DFT results

cubic Y2O3 (Ia-3), Ca on Y's site next to N on O's site, in its lowest form at each charge
functional: DFT-r2SCAN
remark: the supercell may bias an open shell's anisotropy; not checked against measurements
minimum eigenvalue of the elastic dipole tensor P(q = +1), electron chemical potential at the VBM (positive for a defect that expands the host): -2.6 eV
P_2 (principal elastic dipole components ordered P_1 ≤ P_2 ≤ P_3, positive = expansive), q = +1, E_F = E_VBM: 4.3 eV
P_1 in the +1 charge state for E_F = E_v (elastic dipole principal values ordered P_1 ≥ P_2 ≥ P_3, positive for dilatation of the crystal): 9.5 eV

CuAu-type InGaAs₂, Be_{Ga}–S_{As} complex, ordered phase of the alloy, minimum-energy defect configuration at each q
functional: DFT-r2SCAN
remark: not checked against measurements
lowest principal elastic dipole moment at charge 0 (positive sign: defect expands the lattice): -7.4 eV
second-largest principal component of the elastic dipole tensor for charge state 0 (positive if the defect expands the lattice): -7.0 eV
highest principal component of the elastic dipole tensor, P_max (charge state 0, positive for expansion of the host): -6.4 eV

B1 TaC, S_{Ta}
functional: RPBE
remark: not checked against measurements
lowest principal value of the force dipole tensor (positive when it dilates the crystal): -1.1 eV
intermediate eigenvalue of the elastic dipole tensor (positive for lattice expansion): -1.1 eV
largest eigenvalue of the defect force-dipole tensor (positive when the defect expands the lattice): 2.5 eV

alpha-quartz GeO₂, Al_{Ge}–N_{O} complex, most stable configuration of each charge state
functional: DD-r2SCAN
remark: the pair may not be bound; the supercell may bias an open shell's anisotropy; not checked against measurements
minimum eigenvalue of the elastic dipole tensor P(q = -1), electron chemical potential at the VBM (positive for a defect that expands the host): 0.0 eV
P_2 (principal elastic dipole components ordered P_1 ≤ P_2 ≤ P_3, positive = expansive), q = -1, E_F = E_VBM: 0.2 eV
P_1 in the -1 charge state for E_F = E_v (elastic dipole principal values ordered P_1 ≥ P_2 ≥ P_3, positive for dilatation of the crystal): 2.9 eV

β-Ga₂O₃ (C2/m), C_{O}–Gaᵢ complex, most stable configuration of each charge state
functional: DD-r2SCAN
remark: not checked against measurements
minimum eigenvalue of the elastic dipole tensor P(q = +1), electron chemical potential at the VBM (positive for a defect that expands the host): 18.5 eV
P_2 (principal elastic dipole components ordered P_1 ≤ P_2 ≤ P_3, positive = expansive), q = +1, E_F = E_VBM: 25.7 eV
P_1 in the +1 charge state for E_F = E_v (elastic dipole principal values ordered P_1 ≥ P_2 ≥ P_3, positive for dilatation of the crystal): 31.1 eV

cubic AlAs, Te_{As}–V_{Al} complex, most stable configuration of each charge state
functional: DFT-HSE06
remark: not checked against measurements
minimum eigenvalue of the elastic dipole tensor P(q = -2), electron chemical potential at the VBM (positive for a defect that expands the host): -2.4 eV
P_2 (principal elastic dipole components ordered P_1 ≤ P_2 ≤ P_3, positive = expansive), q = -2, E_F = E_VBM: -0.6 eV
P_1 in the -2 charge state for E_F = E_v (elastic dipole principal values ordered P_1 ≥ P_2 ≥ P_3, positive for dilatation of the crystal): -0.6 eV

4H-SiC, Al_{Si}–B_{C} complex, most stable configuration of each charge state
functional: DD-r2SCAN
remark: not checked against measurements
lowest principal elastic dipole moment at charge 0 (positive sign: defect expands the lattice): 2.7 eV
second-largest principal component of the elastic dipole tensor for charge state 0 (positive if the defect expands the lattice): 16.3 eV
highest principal component of the elastic dipole tensor, P_max (charge state 0, positive for expansion of the host): 17.2 eV

rhombohedral perovskite LaAlO₃, Ca_{La}–Hf_{Al} complex, most stable configuration of each charge state
functional: DD-r2SCAN
remark: rough, as the host's stress is far from linear; depends on the cell's size; not checked against measurements
lowest principal elastic dipole moment at charge 0 (positive sign: defect expands the lattice): 7.5 eV
second-largest principal component of the elastic dipole tensor for charge state 0 (positive if the defect expands the lattice): 15.7 eV
highest principal component of the elastic dipole tensor, P_max (charge state 0, positive for expansion of the host): 28.7 eV

wurtzite GaN (P6₃mc), O_{N}–Zn_{Ga} complex, most stable configuration of each charge state
functional: DD-r2SCAN
remark: not checked against measurements
lowest principal elastic dipole moment at charge 0 (positive sign: defect expands the lattice): 1.6 eV
second-largest principal component of the elastic dipole tensor for charge state 0 (positive if the defect expands the lattice): 2.0 eV
highest principal component of the elastic dipole tensor, P_max (charge state 0, positive for expansion of the host): 2.4 eV

cubic Sc₂O₃, Al_{Sc}–Zr_{Sc} complex, most stable configuration of each charge state
functional: DFT-HSE06
remark: not checked against measurements
minimum eigenvalue of the elastic dipole tensor P(q = -1), electron chemical potential at the VBM (positive for a defect that expands the host): -5.1 eV
P_2 (principal elastic dipole components ordered P_1 ≤ P_2 ≤ P_3, positive = expansive), q = -1, E_F = E_VBM: -2.5 eV
P_1 in the -1 charge state for E_F = E_v (elastic dipole principal values ordered P_1 ≥ P_2 ≥ P_3, positive for dilatation of the crystal): -0.5 eV

HfO2 (Pca21), Si on Hf's site next to Ti on Hf's site, in its lowest form at each charge
functional: DD-r2SCAN
remark: not checked against measurements
lowest principal elastic dipole moment at charge 0 (positive sign: defect expands the lattice): -19.8 eV
second-largest principal component of the elastic dipole tensor for charge state 0 (positive if the defect expands the lattice): -13.0 eV
highest principal component of the elastic dipole tensor, P_max (charge state 0, positive for expansion of the host): 7.8 eV

alpha-quartz SiO₂ (P3₂21), As_{Si}–C_{O} complex, most stable configuration of each charge state
functional: DD-r2SCAN
remark: the supercell may bias an open shell's anisotropy; not checked against measurements
lowest principal elastic dipole moment at charge 0 (positive sign: defect expands the lattice): -5.3 eV
second-largest principal component of the elastic dipole tensor for charge state 0 (positive if the defect expands the lattice): 7.6 eV
highest principal component of the elastic dipole tensor, P_max (charge state 0, positive for expansion of the host): 15.3 eV